Simulation summary

zirconium silver boride (Zr2Ag5B2) (space group P-3m1), element: Ag / r²SCAN, harmonic / RMS displacement of Ag along one axis at 298 K (r2SCAN) 0.124 Å
AgInS2 (space group P3m1), element: Ag / r²SCAN+rVV10, harmonic / RMS displacement of Ag along one axis at 298 K (r2SCAN) 0.209 Å